RPBE predicts that F diffusion along the Σ7 (321)[-111] symmetric tilt grain boundary in bcc Mo (remark: the same calculation in r2SCAN missed its lab check) has an interstitial F migration energy along [$\bar{1}$11] of 0.41 eV and an interstitial F migration energy along [1$\bar{4}$5] of 2.39 eV.
r2SCAN predicts that F diffusion along the Σ11 (113)[1-10] symmetric tilt grain boundary in bcc W (remark: this method missed its lab check) has an interstitial F migration energy along [1$\bar{1}$0] of 0.67 eV and an interstitial F migration energy along [33$\bar{2}$] of 3.55 eV.